Calculated properties

[SG4] (1 1 0)-oriented Au2 Ga1 Y3 surface (#123), film 10.0 angstroms in thickness: mean density of states in a window of roughly ±0.2 eV centred on EF = 0.721 states/eV per atom
[HSE06] (1 0 0)-oriented Co1 Fe1 Pt1 surface (#107), film 5.3 angstroms in thickness: mean density of states in a window of roughly ±0.2 eV centred on EF = 0.372 states/eV per atom, near-EF spin polarization = -29.36 %, highest spin moment of any atom = 3.411 μ_B
[LDA] (10-10)-oriented Bi2 Sr6 Zn1 surface (#189), film 22.9 angstroms in thickness (remark: doubtful): mean density of states in a window of roughly ±0.2 eV centred on EF = 0.517 states/eV per atom
[r2SCAN+rVV10] Ag4 Al1 Au5 (#123): mean density of states in a window of roughly ±0.2 eV centred on EF = 0.256 states/eV per atom